Hg2 Mg1 Se3 (Imm2), (100) face, t_film = 4.3 Å; LDA; CBM depth below vacuum: 4.13 eV
AmOCl (P4/nmm), (100) surface, 3.9 Å film; HSE (remark: doubtful); CBM depth below vacuum: 3.62 eV
Mg1 S4 Se1 Zn4 (Imm2), (100) face, t_film = 7.7 Å; BEEF-vdW; CBM depth below vacuum: 3.87 eV
Ca1 Cu2 Ge1 Se4 (I4̄2m), (100) face, t_film = 6.1 Å; r²SCAN; CBM depth below vacuum: 3.71 eV
Al1 As1 In1 Sb1 (Pmn2₁), (110) face, t_film = 11.2 Å; r²SCAN; CBM depth below vacuum: 3.82 eV
Br6 Cs1 Ge1 Sc1 (P312), (112̄0) face, t_film = 10.5 Å; SG4; CBM depth below vacuum: 3.36 eV
Ba1 I1 O6 Rh1 (P312), (112̄0) face, t_film = 7.9 Å; HSE; CBM depth below vacuum: 4.13 eV
As1 Rh1 Te1 (P2₁3), (001) face, t_film = 12.3 Å; r²SCAN; CBM depth below vacuum: 4.71 eV
Ba2 Li2 P1 Sb1 (P6̄m2), (112̄0) face, t_film = 7.0 Å; SCAN+rVV10; CBM depth below vacuum: 2.27 eV
Nb2 O6 Sc1 (P2₁/c), (001) face, t_film = 11.3 Å; GGA-PBEsol; CBM depth below vacuum: 4.40 eV
alpha-tellurium dioxide (P4₁2₁2), (100) face, t_film = 9.7 Å; LDA; CBM depth below vacuum: 3.13 eV
Ge2 Mg1 O6 Sn1 (R3), 2D slab, layer count 2; rVV10 (remark: doubtful); CBM depth below vacuum: 2.77 eV
trigonal Na₃InCl₆ (P3̄1c), (0001) face, t_film = 18.5 Å; r2SCAN+D4; CBM depth below vacuum: 4.46 eV
ordered K₀.₅Na₀.₅C (Pnma), (010) face, t_film = 10.9 Å; LDA; CBM depth below vacuum: 1.33 eV
Au1 Cs1 S1 Se2 (C2/c), (001) face, t_film = 14.1 Å; LDA; CBM depth below vacuum: 3.53 eV
AlPSe3 (R3), sheet, 2 layers; HSE06+D3(BJ) (remark: doubtful); CBM depth below vacuum: 3.57 eV